First-principles data

rev-vdW-DF2 gives CH2N on Si/Ti-terminated Ti5Si3(0001) (remark: the program warned about an electronic state) a closest C(ads)–Ti(surf) contact of 2.22 Å, a closest N(ads)–Ti(surf) contact of 1.99 Å, a length of the C–H bond in the adsorbed state of 1.10 Å and a length of the C–N bond in the adsorbed state of 1.39 Å. DFT (PBEsol) gives the band of the rock of CH3 bonded to C (mixed with the skeletal bend at N bonded to two C and Hf; the 7th highest in wavenumber of 7 such; one mode per cell) at the reacting site after the step O-H* + Hf(NEt2)4 → O-Hf(NEt2)3* + HNEt2 on SiO2(101) (α-cristobalite, 4.9 single silanols/nm²) (supercell cross-section 1.6 nm²) (remark: not checked against measurements; the product may have lower forms; less sure, as it couples to atoms that were held) an IIR per cell (E ⊥ surface) of 0.1 km/mol. PBE0-D3(BJ)//ωB97X-D3(BJ) gives the protonolysis reaction MoBr4(g) + HCOOH(g) → Mo(HCOO)Br3(g) + HBr(g) (remark: the same calculation in ωB97M-V missed its lab check on transition metals' reaction enthalpies) a ΔH_rxn at 298 K of 31.5 kJ/mol. TASK on r2SCAN geometries predicts that substitutionally Ce-doped MgZnO2 (Pmc21, 6.25% of Zn sites, 1.3×10²¹ cm⁻³) (ordered alloy supercell, periodic charge-neutral doping, pristine r2SCAN lattice constants, SOC not included) (remark: the same calculation in HSE06 missed its lab check) has a calculated dopant-induced band-gap change ΔEg between host-derived band edges of 0.008 eV. ωB97M-V/SMD//B3LYP-D4 gives the aqueous cleavage of the Si-O bond of Si(OH)2-O in the ring Si(OH)2O(SiH2O) (a cluster model of strained SiO2) by H3PO4 (3 further explicit waters, etchant at 1 mol/L, associative path) (remark: this method missed its lab check; no saddle was found, so a constrained structure stands in for it) a second-transition-state electronic energy ΔE measured from the isolated reactants (Si–O bond scission accompanied by 3 H transfers) of -52.6 kJ/mol. RPBE//r2SCAN+rVV10 predicts that the reaction O-SiH2(NHtBu)* + H2O → O-SiH2(OH)* + tBuNH2 (co-reactant's ligand exchange; following O-H* + SiH2(NHtBu)2 → O-SiH2(NHtBu)* + tBuNH2; the grafted Si is bonded to two O of the surface) on hydroxylated m-HfO2(-111) (2.3 terminal OH nm⁻², 2.3 bridging OH nm⁻²) (periodic surface cell, 1.31 nm²) (remark: r2SCAN+rVV10 missed its lab check on barriers; a higher saddle may lie on the way; other bonds change too; the barrier may be largely the molecule's release from another site) has a reverse barrier height with respect to the products in their adsorbed state of 1.97 eV. LAK on r2SCAN geometries gives an O atom (bonded to 4 In; to 3 In without the defect; 3.32 Å from the defect) at an O vacancy holding one H (charge -1; as H on metal; the missing O was bonded to 4 In; nearest metals In at 1.6 Å, In at 2.0 Å, In at 2.3 Å, In at 2.7 Å and In at 3.8 Å) in amorphous oxide with a metal composition of In:Ga:Zn = 4:1:1 (remark: such values missed their lab check; a learned potential made the glass; it may ionize in a larger cell; metals trap two of the electrons, and in HSE06 such forms are almost never as stable as charge +1) a ¹⁷O NMR quadrupolar coupling parameter C_Q of 2.36 MHz. r2SCAN+rVV10 predicts that a shorted FeCAP made of (001)-oriented Pca21 Hf0.5Zr0.5O2 and Au(111) electrodes (8 cation planes thick, ordered alloy, fcc Au strained to fit the film, abrupt single-domain model, polarization counted from cubic fluorite, polarized from bottom to top, with one O moved from the film's outermost layer into the electrode at the top interface, one per 79 Å², neutral cell) (remark: not checked against measurements; an electrode reconstructed; the defect may be spread over several sites) has a Bader electron transfer ΔN (defect → bottom-electrode atoms) of 0.02, a defect-induced change in total Bader electron population of the top electrode's host atoms of 0.06, a Bader partial charge of the migrated O of -0.87 e and a depth of the moved O beyond the electrode's interfacial metal plane of 1.63 Å.